With DFT (r2SCAN), we obtain for Hg_Cd⁰ (next to 3 Se and 1 Te) in trigonal HgCd2SeTe2 [P3m1, trigonal] (36-site supercell) a mean outward NN displacement Δr around the defect of 0.022 Å and a max. displacement of host atoms of 0.059 Å. Calculations on V_C⁰ (site 2 of 4) in orthorhombic WSi5C6 [Pmm2, orthorhombic] (48-site supercell) with DFT (r2SCAN) yield a mean outward NN displacement Δr around the defect of 0.064 Å and a max. displacement of host atoms of 0.174 Å. Calculations on In_K⁰ (site 1 of 2) in tetragonal potassium indium bromide (K3In2Br5) [I4/mmm, tetragonal] (30-site supercell) with DFT (r2SCAN) yield a mean outward NN displacement Δr around the defect of 0.023 Å and a max. displacement of host atoms of 0.041 Å. With DFT (r2SCAN), we obtain for Cu_Al⁰ (next to 2 Al, 4 Cu and 6 Ta) in monoclinic Ta3WCu4Al4 intermetallic [Cm, monoclinic] (36-site supercell) a mean outward NN displacement Δr around the defect of -0.022 Å and a max. displacement of host atoms of 0.063 Å. With DFT (r2SCAN), we obtain for a neutral Fe vacancy (site 1 of 4) in Fe11Co5 [P4/mmm] (32-atom cell) a mean outward NN displacement Δr around the defect of -0.081 Å and a max. displacement of host atoms of 0.081 Å. With DFT (r2SCAN), we obtain for Cd_Zn⁰ (site 1 of 5) in orthorhombic cadmium zinc selenide (Cd3Zn5Se8) [Pmm2, orthorhombic] (32-site supercell) a mean outward NN displacement Δr around the defect of 0.154 Å and a max. displacement of host atoms of 0.163 Å. Calculations on a neutral Al-on-Cu antisite in Ru2PtCuAl2 [Cmmm] (24-atom cell) with DFT (r2SCAN) yield a mean outward NN displacement Δr around the defect of 0.003 Å and a max. displacement of host atoms of 0.014 Å. Calculations on V_Mn⁰ (site 2 of 2) in tetragonal Mn2Fe9Co5 intermetallic [P4/mmm, tetragonal] (32-site supercell) with DFT (r2SCAN) yield a mean outward NN displacement Δr around the defect of -0.121 Å and a max. displacement of host atoms of 0.121 Å. With DFT (PBEsol), we obtain for Pd_Co⁰ in tetragonal CoPdNi5 intermetallic [I4mm, tetragonal] (35-site supercell) a mean outward NN displacement Δr around the defect of 0.061 Å and a max. displacement of host atoms of 0.063 Å. Calculations on V_Si⁰ (site 5 of 5) in rhombohedral Ge4Si7C [R3, rhombohedral] (24-site supercell) with DFT (r2SCAN) yield a mean outward NN displacement Δr around the defect of -0.399 Å and a max. displacement of host atoms of 0.436 Å. With DFT (r2SCAN), we obtain for a neutral C vacancy (site 3 of 4) in Hf5ZrC4N2 [P3m1] (48-atom cell) a mean outward NN displacement Δr around the defect of 0.065 Å and a max. displacement of host atoms of 0.068 Å. With DFT (r2SCAN), we obtain for a neutral P-on-Ta antisite in TaNb5As2P4 [P1] (48-atom cell) a mean outward NN displacement Δr around the defect of 0.015 Å and a max. displacement of host atoms of 0.046 Å. With DFT (r2SCAN), we obtain for Au_Cu⁰ in hexagonal BaAuCu intermetallic [P-6m2, hexagonal] (24-site supercell) a mean outward NN displacement Δr around the defect of 0.179 Å and a max. displacement of host atoms of 0.179 Å. With DFT (r2SCAN), we obtain for Pt_Ca⁰ in monoclinic calcium platinum phosphide (CaPt3P) [Pm, monoclinic] (30-site supercell) a mean outward NN displacement Δr around the defect of -0.057 Å and a max. displacement of host atoms of 0.373 Å. With hybrid DFT (HSE06), we obtain for Ti_Al⁰ (site 2 of 2) in orthorhombic TiAl4GeO10 [Amm2, orthorhombic] (48-site supercell) a mean outward NN displacement Δr around the defect of 0.097 Å and a max. displacement of host atoms of 0.136 Å. Calculations on a neutral Bi-on-Fe antisite in Ba3Fe2BiO9 [P-3m1] (30-atom cell) with DFT (r2SCAN) yield a mean outward NN displacement Δr around the defect of 0.080 Å and a max. displacement of host atoms of 0.164 Å.